Simulation summary

The (001) surface of CaRu2As2 (I4/mmm) was studied in r2SCAN+rVV10, where its electron work function equals 2.08 eV.

MgMo$_{2}$O$_{4}$ (Fd$\bar{3}$m) was studied in derived from the RPA on the spins' coupling (on r2SCAN+U's orbitals), where its E$_{FM}$ − E$_{AFM}$ for the lowest antiparallel configuration (RPA) equals 328 meV per magnetic atom.

Within r2SCAN+rVV10, ordered Cs$_{0.4}$Li$_{0.6}$Br (C2/m) is found to have a net spin moment of 0.00 Bohr magnetons per atom.

Within r2SCAN, the (0001) surface plane of Ti$_{3}$MoGa$_{2}$ (P$\bar{3}$m1) is found to have an electron work function of 3.52 eV.

The (100) surface plane of MgAl$_{2}$S$_{4}$ (I$\bar{4}$) was studied in r2SCAN, where its valence band maximum below the vacuum level equals 6.62 eV.

AgMg$_{2}$AlS$_{4}$ (I$\bar{4}$2m) was studied in r2SCAN, where its elastic shear modulus equals 21 GPa and its modulus of elasticity equals 58 GPa.

Pd$_{2}$PtCu (Cmmm) was studied in r2SCAN, where its net spin moment equals 0.00 Bohr magnetons per atom.

The (100) surface plane of changchengite (BiIrS) was studied in r2SCAN, where its surface energy per unit area equals 0.99 J m-2.

BaN2 (C2/c) (no spin) was studied in r2SCAN, where its K$_{0}$ equals 56 GPa.

AgBC4N4 (P-43m) was studied in r2SCAN, where its density equals 1.95 g/cm^3, its decomposition energy ΔE$_{d}$ (compound minus competing phases) equals 585 meV atom⁻¹ and its E$_{coh}$ equals 5.56 eV per atom. In the lab, it shows a density of 1.964 g/cm³ (cubic, X-ray density).

Within r2SCAN, NbP (P$\bar{6}$m2) is found to have a cell volume per atom of 16.0 Å³/atom.

The (131) surface plane of Fe$_{13}$Ge$_{2}$ (P$\bar{1}$) was studied in PBEsol, where its electron work function equals 4.94 eV.

TiCo$_{5}$ (Cmmm) (compare: mixture) was studied in PBEsol against the same mixture relaxed again, where its formation energy with respect to competing phases (PBEsol) equals -33 meV atom⁻¹.

The (331) surface plane of Ti$_{4}$Zn$_{2}$O (Fd$\bar{3}$m) was studied in r2SCAN, where its surface energy per unit area equals 2.03 J m-2.

Al$_{4}$V$_{2}$O$_{9}$ (P$\bar{3}$c1) was studied in r2SCAN+U+rVV10, where its heat of formation equals -3.07 eV per atom.

ThMg$_{2}$Si$_{2}$ (P$\bar{3}$m1) was studied in r2SCAN, where its density equals 4.71 g/cm^3, its decomposition energy ΔE$_{d}$ (compound minus competing phases) equals 27 meV atom⁻¹ and its E$_{coh}$ equals 4.17 eV per atom.

MnCoAl$_{2}$ (P4/mmm) was studied in r2SCAN, where its density equals 5.63 g/cm^3, its decomposition energy ΔE$_{d}$ (compound minus competing phases) equals 20 meV atom⁻¹, its E$_{coh}$ equals 4.19 eV per atom and its total DOS at the Fermi energy equals 0.33 per eV per atom.

ScSb5O9 (Cm) was studied in HSE06, where its calculated VBM–CBM gap equals 3.27 eV.

Within r2SCAN, Cr$_{3}$P (I$\bar{4}$) is found to have an elastic shear modulus of 93 GPa and a modulus of elasticity of 217 GPa.

Within r2SCAN+D4, CH4 (I-43m) is found to have a cell volume per atom of 9.4 Å³/atom.

SrMg$_{2}$N$_{2}$ (P$\bar{3}$m1) was studied in diffusion Monte Carlo on cohesion (with LDA's fixed nodes), where its DMC cohesive energy equals 3.71 eV per atom.

Within HSE06, Ag$_{2}$MgSiSe$_{3}$S (Cm) is found to have a calculated minimum direct energy gap of 1.99 eV and a calculated SOC-corrected band gap of 1.90 eV.

Ti$_{8}$ON$_{7}$ (Fm$\bar{3}$m) was studied in r2SCAN, where its density equals 5.41 g/cm^3, its decomposition energy ΔE$_{d}$ (compound minus competing phases) equals 2 meV atom⁻¹, its E$_{coh}$ equals 6.66 eV per atom and its total DOS at the Fermi energy equals 0.39 per eV per atom.

AlSi$_{2}$P (I$\bar{4}$2d) was studied in HSE06, where its calculated VBM–CBM gap equals 1.21 eV.

ZnSc$_{3}$N$_{2}$ (P6$_{3}$/mmc) was studied in r2SCAN, where its cell volume per atom equals 14.3 Å³/atom.

Within G0W0 with spin-orbit coupling, Ca$_{2}$Ta$_{2}$O$_{7}$ (P2$_{1}$) is found to have a calculated VBM–CBM gap of 5.63 eV.

YInTe2 (R-3m) was studied in HSE06, where its calculated VBM–CBM gap equals 0.23 eV.

ScIn3S6 (R3) was studied in r2SCAN, where its elastic shear modulus equals 30 GPa and its modulus of elasticity equals 80 GPa.

The (013) surface plane of Nd$_{3}$Bi$_{7}$ (Immm) was studied in r2SCAN+rVV10, where its surface energy per unit area equals 0.78 J m-2.

Within r2SCAN, the (130) surface plane of Sr$_{2}$AuIn$_{5}$ (Cmcm) is found to have a surface energy per unit area of 0.58 J m-2.

Within r2SCAN, La$_{2}$NiGa (P2$_{1}$/m) is found to have a cell volume per atom of 25.0 Å³/atom.

Eu$_{2}$Pd$_{3}$AuGe$_{4}$ (P$\bar{4}$m2) was studied in r2SCAN, where its elastic shear modulus equals 35 GPa and its modulus of elasticity equals 93.4 GPa.